Computed values

Q: What does rev-vdW-DF2 give for the band of the rock of CH3 bonded to In (mixed with the motion of the slab's own bonds; 3 modes per cell) at the reacting site after the step O-SiMe3* + InMe3 → O-InMe2* + SiMe4 (earlier: SiMe3(NMe2) binds at O-H and loses NMe2 as HNMe2) on α-cristobalite SiO2(101) with 4.9 single silanols per nm² (1.6 nm² cell) (remark: such values missed their lab check in r2SCAN+rVV10; the product may have lower forms; less sure, as it couples to atoms that were held)?
A: The intensity-weighted band center in the harmonic approximation is 727 1/cm.